Simulation summary

r2SCAN+rVV10 gives the reaction GaCl3(g) → GaCl2* + Cl* (dissociative adsorption; the two halves go to the two atoms of one dimer) at whichever two nearby dimer atoms give the lowest path (bare Si and bare Si) on clean Si(001)-2×1 (2.36 nm² cell) a length of the new Ga-Si bond in the product of 2.37 Å and a length of the new Cl-Si bond in the product of 2.11 Å.